Compound	Space group	Case	Theory	Remark	Result
NbPtAl2	Cmmm	-	hybrid DFT (HSE06)	-	density of states within about 0.4 eV of the Fermi level 0.350 states/eV per atom
AlGaZn₂Ca	F222, orthorhombic	-	optPBE-vdW	-	density of states within about 0.4 eV of the Fermi level 0.355 states/eV per atom
SnAu₂Ag₂	Cm, monoclinic	-	DFT (PBEsol)	-	density of states within about 0.4 eV of the Fermi level 0.288 states/eV per atom; shear modulus (Hill average) 24.47 GPa; Young's modulus (Hill average) 68.73 GPa; highest zone-centre vibration of the computed cell 139.0 cm⁻¹; energy of mixing from Ag4Sn and Au4Sn in the I4/m structure -35.12 meV/atom; Poisson's ratio (Hill average) 0.405
AgNa₂PoF	P4/mmm, tetragonal	-	hybrid DFT (HSE06)	-	density of states within about 0.4 eV of the Fermi level 0.043 states/eV per atom
Al₂RhRu₂Ti	P2/m, monoclinic	-	hybrid DFT (HSE06)	-	density of states within about 0.4 eV of the Fermi level 0.263 states/eV per atom
VTiO₄	Pnc2, orthorhombic	-	DFT (PBEsol)	-	density of states within about 0.4 eV of the Fermi level 0.418 states/eV per atom; spin polarisation near the Fermi level 91.48 %; shear modulus (Hill average) 90.23 GPa; Young's modulus (Hill average) 239.6 GPa; highest zone-centre vibration of the computed cell 713.9 cm⁻¹; largest spin moment on one atom 0.784 μB
InAlZn₄Sr₂Si₂	C2, monoclinic	-	OFR2	-	density of states within about 0.4 eV of the Fermi level 0.232 states/eV per atom; energy of mixing from SrZn2AlSi and SrZn2InSi in the Imm2 structure 0.411 meV/atom
CdPt₃	R-3m, rhombohedral	-	DFT (PBEsol)	-	density of states within about 0.4 eV of the Fermi level 0.819 states/eV per atom; highest zone-centre vibration of the computed cell 194.1 cm⁻¹
WNbSi	Pnma, orthorhombic	-	HISS	-	density of states within about 0.4 eV of the Fermi level 0.445 states/eV per atom
PbMn₁₀Si	C2/m, monoclinic	-	BLYP	-	density of states within about 0.4 eV of the Fermi level 1.204 states/eV per atom; spin polarisation near the Fermi level -19.20 %; largest spin moment on one atom 3.430 μB
Sn₃Cd₅Se₈	R-3m, rhombohedral	-	vdW-DF-cx	-	density of states within about 0.4 eV of the Fermi level 0.153 states/eV per atom
In₂ZnTi₂Zr	I4/mmm, tetragonal	-	DFT (LDA)	-	density of states within about 0.4 eV of the Fermi level 0.913 states/eV per atom
BiAu₄In₄Sb₃	P-43m, cubic	-	HSE03	doubtful	density of states within about 0.4 eV of the Fermi level 0.504 states/eV per atom
niobium monoboride	P2₁/m, monoclinic	-	DFT (PBEsol)	-	density of states within about 0.4 eV of the Fermi level 0.244 states/eV per atom
Al5InAs6	P-31m	-2% uniaxial strain along [1-100]	SCAN	-	density of states within about 0.4 eV of the Fermi level 0.275 states/eV per atom
Au₃PdScHf	Imm2, orthorhombic	-	DFT (PBEsol)	-	density of states within about 0.4 eV of the Fermi level 0.340 states/eV per atom; shear modulus (Hill average) 60.22 GPa; Young's modulus (Hill average) 160.6 GPa; highest zone-centre vibration of the computed cell 236.1 cm⁻¹; energy of mixing from Sc2PdAu3 and Hf2PdAu3 in the P4mm structure -19.55 meV/atom; Poisson's ratio (Hill average) 0.334